At the r2SCAN+rVV10 level, I_Se (site 3 of 4) in trigonal NbWS2Se2 in P3m1 (1 in 16) (remark: doubtful: the cells may differ in a second way, such as a distortion that only some of them made, so their differences needn't come from the stated change) shows a density of states within about 0.4 eV of the Fermi level of 0.316 states/eV per atom.

According to r2SCAN meta-GGA, Te_Se (site 1 of 3) in a sheet of Hf2SSe3 (1 in 18) has an ionization potential of 5.9 eV.

At the rVV10 level, a sheet of Hf3Ti2Se8Te2 in Cm (2 layers) shows a density of states within about 0.2 eV of the Fermi level of 0.265 states/eV per atom.

At the GGA-PBEsol level, orthorhombic La2GeS5(100) surface in Pbam (3.9 Å film) shows a surface energy of 0.7 J/m².